DFT results

Compound & Space group & Functional & Average spin moment ms per Cr site including the moments it induces [Bohr magnetons] \\
\hline
CrCuSe2 & No. 160 & DFT-r2SCAN & 3 \\